crystal; symmetry; functional; density [g/cm3]; signed distance to the hull of all other phases (positive above) [meV/atom]; cohesion energy [eV atom⁻¹]; Fermi-level density of states [per eV per atom]
ZrPd2Pt; Cmcm; DFT (r2SCAN); 12.86; -5; 5.84; 0.28